{"compound": "orthorhombic Zn3SSe2", "space_group": "Immm", "method": "SCAN", "average DOS within approximately ±0.2 eV of the Fermi level [states/eV per atom]": 0.185}
{"compound": "IrRu3", "space_group": "P63/mmc", "method": "WC", "average DOS within approximately ±0.2 eV of the Fermi level [states/eV per atom]": 0.863}
{"compound": "tetragonal intermetallic LaAg2Al2", "space_group": "I4/mmm", "method": "GGA-PBEsol", "average DOS within approximately ±0.2 eV of the Fermi level [states/eV per atom]": 0.640, "Voigt–Reuss–Hill shear modulus [GPa]": 30.92, "E_VRH [GPa]": 82.67, "C11 [GPa]": 129.6, "C12 [GPa]": 45.60, "C13 [GPa]": 74.41}
{"compound": "TiGe", "space_group": "Immm", "method": "r²SCAN", "average DOS within approximately ±0.2 eV of the Fermi level [states/eV per atom]": 0.605}
{"compound": "orthorhombic intermetallic BaAlAuGa2", "space_group": "Imm2", "method": "vdW-DF2", "average DOS within approximately ±0.2 eV of the Fermi level [states/eV per atom]": 0.445}
{"compound": "trigonal barium aluminum carbide BaAl2C2", "space_group": "P-3m1", "method": "LDA", "average DOS within approximately ±0.2 eV of the Fermi level [states/eV per atom]": 0.327}
{"compound": "tetragonal copper silicide Cu4Si", "space_group": "I4/m", "system": "uniaxially strained by +2.25% along [001]", "method": "LDA", "average DOS within approximately ±0.2 eV of the Fermi level [states/eV per atom]": 0.253, "elastic strain energy [meV atom⁻¹]": 2.088, "tension-positive uniaxial stress [GPa]": 2.969}
{"compound": "D019 Co3W", "space_group": "P6_3/mmc", "system": "ε_biax = -3% in the (10-10) plane", "method": "BEEF-vdW", "average DOS within approximately ±0.2 eV of the Fermi level [states/eV per atom]": 0.637, "DOS spin polarization near EF [%]": -25.91, "maximum spin magnetic moment on a single atom [Bohr magnetons]": 0.383}
{"compound": "tetragonal intermetallic MoPt4", "space_group": "I4/m", "system": "ε_biax = +1% in the (001) plane", "method": "r²SCAN", "average DOS within approximately ±0.2 eV of the Fermi level [states/eV per atom]": 0.874, "elastic strain energy [meV atom⁻¹]": 3.416, "average in-plane stress (tensile positive) [GPa]": 3.532}
{"compound": "hexagonal FeGe", "space_group": "P6/mmm", "system": "ε_biax = +3% in the (10-10) plane", "method": "r²SCAN", "average DOS within approximately ±0.2 eV of the Fermi level [states/eV per atom]": 0.495, "DOS spin polarization near EF [%]": -0.69, "maximum spin magnetic moment on a single atom [Bohr magnetons]": 2.558, "elastic strain energy [meV atom⁻¹]": 17.42, "average in-plane stress (tensile positive) [GPa]": 5.929, "experiment": "unstrained FeGe (hexagonal, P6/mmm): ordered moment = 1.67 μB (for Fe, 4.2 K)"}
{"compound": "hexagonal tin selenide Sn2Se", "space_group": "P6_3/mmc", "method": "r²SCAN+SOC", "average DOS within approximately ±0.2 eV of the Fermi level [states/eV per atom]": 0.422}
{"compound": "ZrCrAu8", "space_group": "P4/m", "system": "on the lattice of ZrTiAu8", "method": "GGA-PBEsol", "average DOS within approximately ±0.2 eV of the Fermi level [states/eV per atom]": 0.390, "maximum spin magnetic moment on a single atom [Bohr magnetons]": 3.501}